Calculated properties

Task: estimate the rev-vdW-DF2 result for the band of the in-plane vibration of H bonded to three Ir (the higher in wavenumber of 2 such; one mode per cell) at the reacting site after the step Ru(EtCp)2 → C14H17Ru* + H* (Ru(EtCp)2 dissociates at a C-H bond of an ethyl's CH3) on clean Ir(111) (computational cell 1.0 nm² in area) (remark: not checked against measurements; the product may have lower forms).
Answer: infrared intensity (per cell, field normal to the surface) 0.0 km/mol

Q: What does r2SCAN+rVV10 give for the band of the rock of CH3 bonded to Si (mixed with the wag of SiH2 bonded to C and Si; Si-C stretch of CH3 bonded to Si; the lower in wavenumber of 2 such; one mode per cell) at the reacting site before the step SiH2CH3* → SiH* + CH4(g) (at two bonded surface atoms (Si-SiH2CH3 and Si-H)) on otherwise H-terminated Si(110) (computational cell 1.3 nm² in area) (remark: not checked against measurements)?
A: The infrared intensity (per cell, field normal to the surface) is 4.9 km/mol.

Task: estimate the rev-vdW-DF2 result for the band of the antisymmetric Si-C stretch of CH3 bonded to Si (mixed with the motion of the slab's own bonds; rock of CH3 bonded to Si; 2 modes per cell) at the reacting site before the step O-SiMe3* + SiCl4 → O-SiCl3* + SiMe3Cl (earlier: SiMe3(NMe2) binds at O-H and loses NMe2 as HNMe2) on (101) surface of α-cristobalite SiO<sub>2</sub> with 4.9 Q³ silanols/nm² (computational cell 1.6 nm² in area) (remark: not checked against measurements; less sure, as it couples to atoms that were held).
Answer: infrared intensity (per cell, field normal to the surface) 0.1 km/mol

Q: What does r2SCAN+rVV10 give for the band of the symmetric N-H stretch of weakly hydrogen-bonded NH2 bonded to two Mo (one mode per cell) at the reacting site after the step NH3 → NH2* + H* (NH3 dissociates at a bond to H) on Mo(110)-(2×1)-O with O in threefold hollows at half-monolayer coverage (computational cell 1.1 nm² in area) (remark: not checked against measurements; the product may have lower forms)?
A: The infrared intensity (per cell, field normal to the surface) is 6.8 km/mol.

Q: What does HSE06-D3(BJ) give for the band of the bend of NH bonded to three Al (the higher in wavenumber of 2 such; one mode per cell) at the reacting site before the step O-H* + HfCl4 → O-HfCl3* + HCl on (10-10) surface of AlN with one OH group bonded to each outermost aluminum and one hydrogen atom to each outermost nitrogen (computational cell 0.9 nm² in area) (remark: not checked against measurements; this method's intensities are noisy here, and weak ones by twofold or more)?
A: The infrared intensity (per cell, field normal to the surface) is 0.1 km/mol.

Q: What does r2SCAN+rVV10 give for the band of the O-H stretch of hydrogen-bonded OH bonded to two Hf (the higher in wavenumber of 2 such; one mode per cell) at the reacting site after the step O-H* + O-HfCl3* → (O)2HfCl2* + HCl (earlier: HfCl4 binds at O-H and loses Cl as HCl; one surface proton had also moved) on hydroxylated m-HfO<sub>2</sub>(001) with 7.6 bridging OH/nm² (computational cell 1.1 nm² in area) (remark: not checked against measurements; the product may have lower forms)?
A: The infrared intensity (per cell, field normal to the surface) is 3.2 km/mol.

Q: What does GGA-PBEsol give for the band of the rock of CH3 bonded to O (2 modes per cell) at the reacting site after the step N-H* + Hf(MeCp)2Me(OMe) → N-Hf(MeCp)2(OMe)* + CH4 on β-Si3N4(0001) with 6.0 NH2 and 6.0 NH per nm² (1.5 nm² cell) (remark: not checked against measurements; the product may have lower forms)?
A: The infrared intensity (per cell, field normal to the surface) is 0.2 km/mol.

Task: estimate the rev-vdW-DF2 result for the band of the Al-O stretch of OH bonded to two Al (mixed with the bend of OH bonded to two Al; one mode per cell) at the reacting site before the step O-H* + (O)2MoF4* → (O)3MoF3* + HF (earlier: MoF6 binds at O-H and loses F as HF, then the grafted group loses F as HF to another O-H) on hydroxyl-terminated α-Al<sub>2</sub>O<sub>3</sub>(0001) (15.3 μ-OH/nm²) (computational cell 1.4 nm² in area) (remark: not checked against measurements; less sure, as it couples to atoms that were held).
Answer: infrared intensity (per cell, field normal to the surface) 0.0 km/mol

Q: What does r2SCAN+rVV10 give for the band of the O-H stretch of OH bonded to Ga (one mode per cell) at the reacting site after the step O-H* + AlMe3 → O-AlMe2* + CH4 on InGaZnO<sub>4</sub> (amorphous, surface OH: 6.9 nm⁻²) (computational cell 1.2 nm² in area) (remark: not checked against measurements; one small patch, and a learned potential made the glass; the product may have lower forms)?
A: The infrared intensity (per cell, field normal to the surface) is 3.9 km/mol.

Q: What does GGA-PBEsol give for the band of the C-O stretch of O bonded to C and Ru (the lower in wavenumber of 2 such; one mode per cell) at the reacting site after the step W(CO)6 → W(CO)5* + CO* on clean Ru(0001) (computational cell 1.0 nm² in area) (remark: not checked against measurements; the product may have lower forms)?
A: The infrared intensity (per cell, field normal to the surface) is 1.7 km/mol.